DFT results

When TaNbO5 [Immm] (at 1.5 GPa) is calculated with GGA-PBE, the longest distance from O to its first shell of neighbours is 2.199 Å and the change in volume is -0.715 %. We ran GGA-PBEsol on KNbO3 [Amm2] (-2.25% biaxial strain in the (100) plane) and found that its longest distance from O to its first shell of neighbours is 2.004 Å and its strain normal to the (100) plane is 1.076 %.